Computed values

When gas-phase silyl group transfer between CrO2Cl2 and SiH2Cl2 producing CrO2(SiHCl2)Cl and HCl is calculated with PBE0-D3(BJ) on a saddle from the learned potential OrbMol-v2 (remark: not checked against measurements; DFT didn't confirm this saddle), the singlet TS electronic energy with respect to the isolated reactants is 122.9 kJ mol⁻¹.